Ba2Zn2Sb2O in P63/mmc, #194 / r2SCAN and r2SCAN+rVV10 / optical permittivity ε_opt: 10.6 / lattice contribution to the permittivity ε_latt: 7.42 / n: 3.25 / birefringence magnitude: 0.762 / reflectivity below the band gap: 0.280 / electronic polarizability volume: 33.1 Å³ per formula unit
Ba3CaTi2O8 in P-3m1, #164 / DFT-HSE06 / optical permittivity ε_opt: 3.52 / n: 1.88 / birefringence magnitude: 0.099 / reflectivity below the band gap: 0.093 / electronic polarizability volume: 25.4 Å³ per formula unit
BaLa2S4 in I-42d, #122 / DFT-HSE06 / optical permittivity ε_opt: 6.26 / n: 2.50 / birefringence magnitude: 0.026 / reflectivity below the band gap: 0.184 / electronic polarizability volume: 27.0 Å³ per formula unit
SrCuSbS3 in P21/m, #11 / DFT-r2SCAN (remark: has imaginary modes) / optical permittivity ε_opt: 8.25 / n: 2.87 / birefringence magnitude: 0.523 / reflectivity below the band gap: 0.234 / electronic polarizability volume: 23.2 Å³ per formula unit / max. polar LO freq.: 285 1/cm